Computed values

Compound & Space group & Theory & Theoretical band gap E$_g$ [eV] \\
\hline
AgCSO$_3$F$_3$ & R$\bar{3}$, #148 & r2SCAN+rVV10 & 3.3 \\
potassium magnesium phosphide KMgP & P4/nmm, #129 & evGW0 & 3.1 \\